Au₂Cu₂Sn₃Bi [P3m1, trigonal], Cu_Au⁰ (next to 3 Bi, 2 Cu and 3 Sn), 32-atom cell, from the pure elements | r²SCAN | ΔEf 0.42 eV
InGa3AlN5 [Imm2], neutral N vacancy (site 1 of 5), 50-atom cell, from the pure elements | PBEsol | ΔEf 4.28 eV